Simulation summary

| Crystal | Symmetry | System | Method | Remark | Result |
|---|---|---|---|---|---|
| Cu1 Ge2 P3 | Imm2 | (100)-oriented surface, thickness t = 7.6 Å | r2SCAN | - | ⟨dNN⟩ 2.278 angstrom; slab thickness d between the centres of the outermost atoms 6.405 angstrom; shortest nearest-neighbor distance 2.217 angstrom |
| ordered Mg₀.₅Zn₀.₅S | P3m1 | (112̄0)-oriented surface, thickness t = 3.9 Å | PBEsol | - | surface formation energy 0.46 J m-2 |
| Au1 Pd2 | I4/mmm | zirconium at the gold position (ZrAu), 1 in every 9 substituted | r2SCAN+SOC | - | density of states within about 0.4 eV of the Fermi energy 0.898 states/eV per atom |
| As2 Ga5 N1 P2 | Imm2 | neutral gallium vacancy (VGa) (next to 1 As and 3 P), relative to the pure elements, supercell of 30 atoms | r2SCAN | - | formation energy E_f 3.50 eV |
| As2 La1 Li3 | - | (101̄0)-cut slab, thickness ~11 Å, Na replacing the outermost Li atoms | HSE06 | - | electron affinity χ 2.65 eV |
| Ag2TlAsS4 | I222 | - | PBEsol | - | heat of formation -0.15 eV/atom |
| Mo1 Nb4 Ta1 W10 | Amm2 | - | MS2 | - | density of states within about 0.4 eV of the Fermi energy 0.461 states/eV per atom |
| Zr2NbAu | P4/mmm | (110) surface, 4.8 Å film | r2SCAN | - | surface formation energy 1.67 J m-2 |
| Br2 Hf15 Te10 | Cm | pair arrangement: intermediate | HSE06 | doubtful: it includes the strain energy of another functional's geometry | pair association energy (negative favors association) 0.007 eV |
| pyrochlore Gd₂Ir₂O₇ | - | - | HSE12 | - | maximum spin magnetic moment on a single atom 6.924 μB |
| SrN | C2/m | (001) surface, 19.9 Å film | optB88-vdW | - | work function φ 1.86 eV |
| Al1 Cu3 La2 | P6₃/mmc | - | r2SCAN | - | lattice parameter a 5.639 angstrom; c lattice constant 8.444 angstrom; mass density 7.076 g/cm^3; ⟨dNN⟩ 2.750 angstrom; shortest nearest-neighbor distance 2.600 angstrom |